At the PET-OMat-S (machine-learned potential) level, Sn₂GeSi₂₁ in No. 8 shows a shear modulus (Hill average) of 53.11 GPa, a Young's modulus (Hill average) of 130.1 GPa, a highest zone-centre vibration of the computed cell of 483.3 cm⁻¹ and an energy of mixing from SnSi7 and GeSi7 in the Cm structure of -1.830 meV/atom.

According to PBE+D3(BJ), a two-dimensional structure of TaWS₄ (tantalum tungsten sulfide) in No. 8 (N = 2 layers) has a mean distance to the nearest neighbour of 2.423 Å, a height between the outermost atoms of 9.086 Å and a mean spacing of the layers of 5.935 Å.

According to PET-OMat-S+D3(BJ) (machine-learned potential), InSc₃Al₂N₆ (indium scandium aluminum nitride) in No. 8 has an elastic Debye temperature of 507.1 K.

At the PBEsol level, the neutral point defect V_Se in a sheet of GaSe (gallium selenide) (36-site supercell, μ_Se at the Se-rich limit) shows a formation energy of 2.7 eV.

According to PET-OMat-S (machine-learned potential), the neutral point defect V_Ge (site 1 of 2) in Ge₂SbGaTe₅ in No. 156 (pure-element reservoirs, 36-atom supercell) (remark: doubtful: it includes the strain energy of another functional's geometry) has a formation energy of 0.8 eV.

At the PBE+D3(BJ) level, a sheet of BiSbSe2I2 in P21/m (1 layer) shows a formation energy of -0.4 eV per atom.

At the r2SCAN level, Sn₂GeSiO₈ in No. 65 shows a lattice constant a of 6.346 Å, a lattice constant b of 6.481 Å and a lattice constant c of 6.004 Å.

At the LDA level, the (001) surface of FeTi2S4 in C2/m (10.0 Å film) (remark: doubtful) shows a surface energy of 1.9 J/m².

According to PBE, InAl2AsSb2 in Cm has a formation energy of -0.2 eV per atom.

At the PBEsol level, Sn substituting for In (next to 4 As) in In2AlAs2Sb in Imm2 (1 in 10) (remark: doubtful) shows a lattice constant c of 18.37 Å.

According to PBE, WGeSi in No. 107 (remark: doubtful: it includes the strain energy of another functional's geometry) has a formation energy of -0.1 eV per atom.

At the PBE level, the perovskite BaZrS₃(100) surface (d_slab = 10.8 Å) shows an ionization energy of 5.8 eV.